Al(C2H5)2Cl adsorbed on Al/Co-terminated CoAl(110) by rev-vdW-DF2 → shortest adsorbate-to-substrate Al–Co bond distance 2.49 Å, shortest Al(adsorbate)–Al(surface) bond length 2.85 Å, shortest adsorbate-to-substrate Cl–Co bond distance 2.32 Å, longest Al-C bond length in the adsorbate 2.04 Å, r_max(C–C), adsorbate-internal bonds 1.53 Å, r(Al–Cl) within the adsorbate 2.38 Å